| Compound | System | Theory | Remark | Result |
|---|---|---|---|---|
| NH2/NH-terminated β-Si3N4(0001) (6.0 NH2 nm⁻², 6.0 NH nm⁻²) | gain peak (mostly the scissor of NH2 bonded to Hf) in the infrared difference spectrum (after less before, reacting groups only, field normal to the surface, 20 cm-1 line width) of the step N-Hf(NH2)(NMe2)2* + NH3 → N-Hf(NH2)2(NMe2)* + HNMe2 (earlier: Hf(NMe2)4 binds at N-H and loses NMe2 as HNMe2, then NH3 replaces the grafted group's NMe2 with NH2, releasing HNMe2), cell area 1.5 nm² | r2SCAN+rVV10 | such values missed their lab check in r2SCAN+rVV10; the product may have lower forms | harmonic frequency 1545 cm⁻¹ |
| aminated monoclinic HfO2(001) with surface densities of 3.8 bridging NH2/nm² and 3.8 bridging OH/nm² | band of the wag of NH2 bonded to two Hf (mixed with the twist of NH2 bonded to two Hf; 3 modes per cell) at the reacting site before the step N-H* + HfCl4 → N-HfCl3* + HCl, cell area 1.1 nm² | r2SCAN+rVV10 | such values missed their lab check in r2SCAN+rVV10 | intensity-weighted mean harmonic frequency 724 cm⁻¹; vibrational wavenumber in the harmonic approximation with hydrogen exchanged for deuterium 559 cm⁻¹ |
| adsorbate-free W(110) | band of the rock of CH3 bonded to Si and W (mixed with the rock of CH3 bonded to Si; the higher in wavenumber of 2 such; one mode per cell) at the reacting site after the step SiMe3(NMe2) → SiMe3* + NMe2*, cell area 1.1 nm² | GGA-PBEsol | such values missed their lab check in r2SCAN+rVV10; the product may have lower forms | harmonic frequency 823 cm⁻¹ |
| clean Si(001)-(2×1) surface | band of the Ge-Si stretch of SiH3 bonded to Ge (one mode per cell) at the reacting site after the step SiH4(g) → SiH3* + H* (at neighbouring atoms of two dimers in one row (bare Si and bare Ge)), cell area 2.4 nm² | GGA-PBEsol | the product may have lower forms | harmonic frequency 342 cm⁻¹ |